Formula & Space group & Case & Functional & Result \\
\hline
TaNiB (tantalum nickel boride) & Cmcm & 2 GPa & BEEF-vdW & density of electronic states g(E) within roughly 0.2 eV on either side of the Fermi level 0.354 states/eV per atom \\
CeCo2Ga2 intermetallic & I4/mmm & - & PBEsol+SOC & density of electronic states g(E) within roughly 0.2 eV on either side of the Fermi level 1.561 states/eV per atom; maximum local spin moment 0.013 μB \\
Pd3 Se5 Te1 & R3 & lattice fixed to that of Pt3TeSe5 & LDA & density of electronic states g(E) within roughly 0.2 eV on either side of the Fermi level 0.413 states/eV per atom \\
LaAs2 (lanthanum arsenide) & Cmmm & - & r2SCAN-L & density of electronic states g(E) within roughly 0.2 eV on either side of the Fermi level 0.337 states/eV per atom \\